gas-phase dissociative electron attachment e⁻ + InMe(OH) → InMe⁻ + OH by ωB97M-V//ωB97X-D3(BJ) (remark: not checked against measurements) -> thermochemical threshold E_th(0 K) 2.34 eV
gas-phase dissociative electron attachment e⁻ + ZnMe(NC4H8) → ZnMe + NC4H8⁻, ligand: pyrrolidino by B2GP-PLYP-D3(BJ)//ωB97X-D3(BJ) (remark: not checked against measurements) -> thermochemical threshold E_th(0 K) 2.43 eV
gas-phase dissociative ionization e⁻ + Ir(allyl)(CO)2 → Ir(CO)2⁺ + allyl + 2 e⁻ by ωB97M-V//ωB97X-D3(BJ) (remark: not checked against measurements; a ground state's spin is unsure) -> thermochemical threshold E_th(0 K) 11.83 eV
gas-phase dissociative electron attachment e⁻ + InH3(NMe3) → InH3⁻ + NMe3 by CCSD(T)//ωB97X-D3(BJ) (remark: not checked against measurements) -> thermochemical threshold E_th(0 K) 0.44 eV
the gas-phase dissociative electron attachment e⁻ + B(O)H → BH + O⁻ by ωB97M-V//ωB97X-D3(BJ) (remark: not checked against measurements) -> thermochemical threshold E_th(0 K) 8.10 eV
the gas-phase dissociative electron attachment e⁻ + CHFClBr → CHClBr + F⁻ by r2SCAN-D4//ωB97X-D3(BJ) (remark: not checked against measurements) -> thermochemical threshold E_th(0 K) 1.19 eV
the gas-phase ion-pair formation e⁻ + SnH2F2 → SnHF2⁺ + H⁻ + e⁻ by CCSD(T)//ωB97X-D3(BJ) (remark: not checked against measurements) -> thermochemical threshold E_th(0 K) 11.33 eV
gas-phase dissociative ionization e⁻ + Ta(NtBu)Br2 → TaBr2 + NtBu⁺ (rearranged) + 2 e⁻ by ωB97M-V//ωB97X-D3(BJ) (remark: not checked against measurements; a ground state's spin is unsure) -> thermochemical threshold E_th(0 K) 12.17 eV
the gas-phase dissociative ionization e⁻ + NiCp → Ni⁺ + Cp + 2 e⁻ by CCSD(T)//ωB97X-D3(BJ) (remark: not checked against measurements) -> thermochemical threshold E_th(0 K) 10.86 eV
gas-phase ion-pair formation e⁻ + Hf(NHMe)(OMe)3 → Hf(NHMe)(OMe)2⁺ + OCH3⁻ + e⁻ by ωB97M-V//ωB97X-D3(BJ) (remark: not checked against measurements) -> thermochemical threshold E_th(0 K) 9.38 eV
SiH₃O⁻ + Si DEA channel of gaseous Si(OSiH₃) by B2GP-PLYP-D3(BJ)//ωB97X-D3(BJ) (remark: not checked against measurements) -> thermochemical threshold E_th(0 K) 2.06 eV
e + Zn(NH₂)₂ → NH₂ + Zn(NH₂)+ + 2e (dissociative ionization, gas phase) by B2GP-PLYP-D3(BJ)//ωB97X-D3(BJ) (remark: not checked against measurements) -> thermochemical threshold E_th(0 K) 11.55 eV
gas-phase ion-pair formation e⁻ + Ru(PhEt)(C4H6) → Ru(PhEt)⁻ + 1,3-C4H6⁺ + e⁻, PhEt: ethylbenzene, ligand: butadiene by ωB97M-V//ωB97X-D3(BJ) (remark: not checked against measurements) -> thermochemical threshold E_th(0 K) 11.92 eV
reaction AlH(NiPr₂)(g) + e⁻ → Al(NiPr₂)⁺(g) + H(g) + 2e⁻ by r2SCAN-D4//ωB97X-D3(BJ) (remark: not checked against measurements) -> thermochemical threshold E_th(0 K) 9.10 eV
gas-phase ion-pair formation e⁻ + Zr(NH2)2(NMe2) → Zr(NH2)(NMe2)⁺ + NH2⁻ + e⁻ by PBE0-D3(BJ)//ωB97X-D3(BJ) (remark: not checked against measurements) -> thermochemical threshold E_th(0 K) 9.50 eV
gas-phase ion-pair formation e⁻ + Rh(MeCp)(C4H6) → Rh(C4H6)⁺ + MeCp⁻ + e⁻, ligand: butadiene by B2GP-PLYP-D3(BJ)//ωB97X-D3(BJ) (remark: not checked against measurements) -> thermochemical threshold E_th(0 K) 9.18 eV
gas-phase ion-pair formation e⁻ + Hf(NMe2)2(OEt) → Hf(NMe2)(OEt)⁺ + NMe2⁻ + e⁻ by PBE0-D3(BJ)//ωB97X-D3(BJ) (remark: not checked against measurements) -> thermochemical threshold E_th(0 K) 9.04 eV
gas-phase dissociative ionization e⁻ + SeMe(vinyl) → Se(vinyl)⁺ (rearranged) + CH3 + 2 e⁻ by B2GP-PLYP-D3(BJ)//ωB97X-D3(BJ) (remark: not checked against measurements; a ground state's spin is unsure) -> thermochemical threshold E_th(0 K) 10.99 eV
gas-phase dissociative electron attachment e⁻ + Zn(MeCp) → Zn + MeCp⁻ by CCSD(T)//ωB97X-D3(BJ) (remark: not checked against measurements) -> thermochemical threshold E_th(0 K) -0.79 eV
gas-phase dissociative electron attachment e⁻ + InMe2(GeH3) → InMe(GeH3) + CH3⁻ by ωB97M-V//ωB97X-D3(BJ) (remark: not checked against measurements) -> thermochemical threshold E_th(0 K) 2.64 eV
ionizing collision of an electron with a free FeI(CO)₂ molecule producing Fe(CO)₂ + I⁺ + 2e by ωB97M-V//ωB97X-D3(BJ) (remark: not checked against measurements; the double hybrid and the other functionals disagree; includes a large, rough spin-orbit shift) -> thermochemical threshold E_th(0 K) 13.36 eV
gas-phase dissociative ionization e⁻ + 4-MeC6H4NH2 → C7H7 (SMILES Cc1cc[c]cc1) + NH2⁺ + 2 e⁻, parent molecule: 4-methylaniline by ωB97M-V//ωB97X-D3(BJ) -> thermochemical threshold E_th(0 K) 15.61 eV
the gas-phase dissociative ionization e⁻ + Si(nPr)Cl2 → Si(nPr)Cl + Cl⁺ + 2 e⁻ by r2SCAN-D4//ωB97X-D3(BJ) (remark: not checked against measurements) -> thermochemical threshold E_th(0 K) 16.75 eV
reaction TiCl(OH)(g) + e⁻ → TiCl⁺(g) + OH⁻(g) + e⁻ by CCSD(T)//ωB97X-D3(BJ) (remark: not checked against measurements) -> thermochemical threshold E_th(0 K) 10.71 eV